First-principles data

VFe<sub>2</sub>Pt<sub>3</sub> [P4/mmm]
functional: DFT (PBEsol)
formation enthalpy: -0.34 eV atom⁻¹

RhAg<sub>3</sub>Zn<sub>4</sub> [P4/mmm]
functional: PET-MAD-S 1.6 (machine-learned potential)
formation enthalpy: -0.17 eV atom⁻¹

HfZrTi2Cu4Si8 [I4mm]
functional: DFT (PBEsol)
formation enthalpy: -0.55 eV atom⁻¹

AgPd5Al9 [R3]
functional: DFT (PBEsol)
formation enthalpy: -0.68 eV atom⁻¹

In6NP4As [R3]
functional: HSE06 hybrid DFT
formation enthalpy: -0.21 eV atom⁻¹

Ge3O4 [Pbam]
functional: r2SCAN meta-GGA
formation enthalpy: -1.39 eV atom⁻¹

Pb<sub>3</sub>S<sub>2</sub>Se [P2<sub>1</sub>/m]
functional: r2SCAN meta-GGA
formation enthalpy: -0.67 eV atom⁻¹

MgRuNiGa [F-43m]
functional: DFT (PBEsol)
formation enthalpy: -0.24 eV atom⁻¹

TaPt<sub>3</sub>Ni [C2/c]
functional: DFT (PBEsol)
formation enthalpy: -0.54 eV atom⁻¹

CsBr<sub>2</sub> [C2/m]
functional: AM05
formation enthalpy: -1.31 eV atom⁻¹

ScPtCu [I4mm]
functional: SevenNet-l3i5 (machine-learned potential)
formation enthalpy: -0.78 eV atom⁻¹

Hf<sub>5</sub>Sn<sub>3</sub>B<sub>4</sub>N<sub>4</sub> [Cm]
functional: PET-OMat-S (machine-learned potential)
formation enthalpy: -0.66 eV atom⁻¹

HfSn4S9Se [Cm]
functional: MACE-MPA-0 (machine-learned potential)
remark: doubtful: it includes the strain energy of another functional's geometry
formation enthalpy: -0.58 eV atom⁻¹

TaIrZn<sub>2</sub> [F-43m]
functional: HSE06 hybrid DFT
remark: doubtful: it includes the strain energy of another functional's geometry
formation enthalpy: -0.37 eV atom⁻¹

LuNiIn [P-62m]
functional: DFT (PBEsol)
formation enthalpy: -0.52 eV atom⁻¹

ordered Sn<sub>0.5</sub>Ge<sub>0.5</sub>Sb<sub>2</sub>Te<sub>4</sub> [Pm], two-dimensional (2D) nanosheet, 1 layer
functional: SevenNet-l3i5+D3(BJ) (machine-learned potential)
formation enthalpy: -0.09 eV atom⁻¹

In<sub>2</sub>Al<sub>5</sub>P<sub>4</sub>Sb<sub>3</sub> [Cm]
functional: PBEsol+D3(BJ)
remark: doubtful: it includes the strain energy of another functional's geometry
formation enthalpy: -0.18 eV atom⁻¹

Ba<sub>2</sub>ZnBi<sub>2</sub> [Cmc2<sub>1</sub>]
functional: r2SCAN meta-GGA
formation enthalpy: -0.89 eV atom⁻¹

Rh<sub>3</sub>GeBi<sub>2</sub> [Cmc2<sub>1</sub>]
functional: MS-PBEl
remark: doubtful: it includes the strain energy of another functional's geometry
formation enthalpy: -0.32 eV atom⁻¹

Sc<sub>5</sub>AsTe<sub>5</sub> [C2/m]
functional: HSE06 hybrid DFT
remark: doubtful: it includes the strain energy of another functional's geometry
formation enthalpy: -1.44 eV atom⁻¹

Ca3LaAl8 [R3m]
functional: vdW-DF-cx
remark: doubtful: it includes the strain energy of another functional's geometry
formation enthalpy: -0.40 eV atom⁻¹

RuCu<sub>2</sub>Al<sub>3</sub> [P4/mmm]
functional: r2SCAN meta-GGA
formation enthalpy: -0.47 eV atom⁻¹

Ag2SiSSe2 [Cmc21]
functional: r2SCAN meta-GGA
formation enthalpy: -0.36 eV atom⁻¹

CaO<sub>2</sub> [Pna2<sub>1</sub>]
functional: HSE06 hybrid DFT
formation enthalpy: -2.03 eV atom⁻¹
lab value: CaO2 (CaC2 type, I4/mmm): formation enthalpy -157.5 kcal/mol (298 K)

Hf2TaRu [P4/mmm]
functional: HSE06 hybrid DFT
remark: doubtful: it includes the strain energy of another functional's geometry
formation enthalpy: -0.40 eV atom⁻¹

BaCdOS [P6<sub>3</sub>mc]
functional: PBEsol+D3
remark: doubtful: it includes the strain energy of another functional's geometry
formation enthalpy: -1.85 eV atom⁻¹

Hg2SO4 [P2/c]
functional: r2SCAN+D3(BJ)
formation enthalpy: -1.10 eV atom⁻¹
lab value: formation enthalpy -741.99 kJ/mol (298 K)

ordered Rb<sub>0.5</sub>K<sub>0.5</sub>ClF<sub>6</sub> [R-3]
functional: r2SCAN meta-GGA
formation enthalpy: -1.28 eV atom⁻¹

Co<sub>3</sub>Ni<sub>5</sub> [P2/m]
functional: SCAN+rVV10
remark: doubtful: it includes the strain energy of another functional's geometry
formation enthalpy: -0.01 eV atom⁻¹

ordered Sn<sub>0.6</sub>Si<sub>0.3</sub>Ge<sub>0.1</sub> [Imm2]
functional: optB86b-vdW
remark: doubtful: it includes the strain energy of another functional's geometry
formation enthalpy: 0.13 eV atom⁻¹

Ag2Rh2Pt5 [Imm2]
functional: PET-OMAD-S (machine-learned potential)
formation enthalpy: 0.10 eV atom⁻¹

BaMgH<sub>4</sub> [Cmcm]
functional: PET-OMAD-S (machine-learned potential)
formation enthalpy: -0.44 eV atom⁻¹